Simulation summary

G₀W₀@r²SCAN (with r²SCAN's spin-orbit coupling added) gives hexagonal LiZnSb a calculated minimum direct band gap (G0W0+SOC) of 0.96 eV and a calculated Eg,dir − Eg (G0W0+SOC) of 0.02 eV.

G₀W₀@r²SCAN (with r²SCAN's spin-orbit coupling added) predicts that BiAlO3 in Cc has a calculated minimum direct band gap (G0W0+SOC) of 4.59 eV and a calculated Eg,dir − Eg (G0W0+SOC) of 0.15 eV.

G₀W₀@r²SCAN (with r²SCAN's spin-orbit coupling added) gives orthorhombic SrPbO₃ in Pnma a calculated minimum direct band gap (G0W0+SOC) of 1.55 eV and a calculated Eg,dir − Eg (G0W0+SOC) of 0.00 eV.

G₀W₀@r²SCAN (with r²SCAN's spin-orbit coupling added) predicts that CsRbKAuPb₃Sn in Pmn2₁ has a calculated minimum direct band gap (G0W0+SOC) of 1.14 eV and a calculated Eg,dir − Eg (G0W0+SOC) of 0.07 eV.

G₀W₀@r²SCAN (with r²SCAN's spin-orbit coupling added) gives MgAl2SbAsSe4 in R3m a calculated minimum direct band gap (G0W0+SOC) of 2.08 eV and a calculated Eg,dir − Eg (G0W0+SOC) of 0.12 eV.

G₀W₀@r²SCAN (with r²SCAN's spin-orbit coupling added) predicts that Al₂GeO₅ in C2/c has a calculated minimum direct band gap (G0W0+SOC) of 7.45 eV and a calculated Eg,dir − Eg (G0W0+SOC) of 0.03 eV.

G₀W₀@r²SCAN (with r²SCAN's spin-orbit coupling added) gives alpha-SbO₂ a calculated minimum direct band gap (G0W0+SOC) of 3.96 eV and a calculated Eg,dir − Eg (G0W0+SOC) of 0.04 eV.

G₀W₀@r²SCAN predicts that V2O5 in I-42d has a calculated minimum direct band gap (G0W0+SOC) of 5.09 eV and a calculated Eg,dir − Eg (G0W0+SOC) of 0.14 eV.

G₀W₀@r²SCAN (with r²SCAN's spin-orbit coupling added) predicts that BaSnS3 in Pnma has a calculated minimum direct band gap (G0W0+SOC) of 2.15 eV and a calculated Eg,dir − Eg (G0W0+SOC) of 0.21 eV.

G₀W₀@r²SCAN predicts that LiBO2 in Pca21 has a calculated minimum direct band gap (G0W0+SOC) of 11.89 eV and a calculated Eg,dir − Eg (G0W0+SOC) of 0.26 eV.

G₀W₀@r²SCAN (with r²SCAN's spin-orbit coupling added) gives RbCaSb in P4/nmm a calculated minimum direct band gap (G0W0+SOC) of 2.70 eV and a calculated Eg,dir − Eg (G0W0+SOC) of 0.05 eV.

G₀W₀@r²SCAN (with r²SCAN's spin-orbit coupling added) predicts that Tl₂HgS₄ in I-4 has a calculated minimum direct band gap (G0W0+SOC) of 1.14 eV and a calculated Eg,dir − Eg (G0W0+SOC) of 0.00 eV.

G₀W₀@r²SCAN (with r²SCAN's spin-orbit coupling added) predicts that Ge₃Ir₂Te₃ in R-3 has a calculated minimum direct band gap (G0W0+SOC) of 1.34 eV and a calculated Eg,dir − Eg (G0W0+SOC) of 0.00 eV.

G₀W₀@r²SCAN (with r²SCAN's spin-orbit coupling added) predicts that Bi₂S₃ in R-3m has a calculated minimum direct band gap (G0W0+SOC) of 0.66 eV and a calculated Eg,dir − Eg (G0W0+SOC) of 0.00 eV.

G₀W₀@r²SCAN (with r²SCAN's spin-orbit coupling added) predicts that Sr₂Bi₂O₇ in Imma has a calculated minimum direct band gap (G0W0+SOC) of 2.18 eV and a calculated Eg,dir − Eg (G0W0+SOC) of 0.17 eV.

G₀W₀@r²SCAN (with r²SCAN's spin-orbit coupling added) predicts that K3SbTe3Se in R3m has a calculated minimum direct band gap (G0W0+SOC) of 1.75 eV and a calculated Eg,dir − Eg (G0W0+SOC) of 0.00 eV.

G₀W₀@r²SCAN (with r²SCAN's spin-orbit coupling added) gives InAl₃N₄ in Cm a calculated minimum direct band gap (G0W0+SOC) of 3.95 eV and a calculated Eg,dir − Eg (G0W0+SOC) of 0.00 eV.

G₀W₀@r²SCAN (with r²SCAN's spin-orbit coupling added) gives BeAl₂GeN₄ in Pc a calculated minimum direct band gap (G0W0+SOC) of 6.01 eV and a calculated Eg,dir − Eg (G0W0+SOC) of 0.00 eV.

G₀W₀@r²SCAN (with r²SCAN's spin-orbit coupling added) predicts that ScSe₂ in C2/m has a calculated minimum direct band gap (G0W0+SOC) of 2.06 eV and a calculated Eg,dir − Eg (G0W0+SOC) of 0.73 eV.

G₀W₀@r²SCAN (with r²SCAN's spin-orbit coupling added) predicts that GdFeO3-type BaZrS₃ has a calculated minimum direct band gap (G0W0+SOC) of 2.04 eV and a calculated Eg,dir − Eg (G0W0+SOC) of 0.00 eV.

G₀W₀@r²SCAN (with r²SCAN's spin-orbit coupling added) gives NaBiO₂ in C2/c a calculated minimum direct band gap (G0W0+SOC) of 2.55 eV and a calculated Eg,dir − Eg (G0W0+SOC) of 0.00 eV.

G₀W₀@r²SCAN (with r²SCAN's spin-orbit coupling added) predicts that Ca3LaAs3 in R3c has a calculated minimum direct band gap (G0W0+SOC) of 1.74 eV and a calculated Eg,dir − Eg (G0W0+SOC) of 0.62 eV.

G₀W₀@r²SCAN (with r²SCAN's spin-orbit coupling added) gives SbBr₃Cl₆ in P-1 a calculated minimum direct band gap (G0W0+SOC) of 3.51 eV and a calculated Eg,dir − Eg (G0W0+SOC) of 0.02 eV.

G₀W₀@r²SCAN (with r²SCAN's spin-orbit coupling added) predicts that HgCd₃S₄ in P-43m has a calculated minimum direct band gap (G0W0+SOC) of 1.77 eV and a calculated Eg,dir − Eg (G0W0+SOC) of 0.00 eV.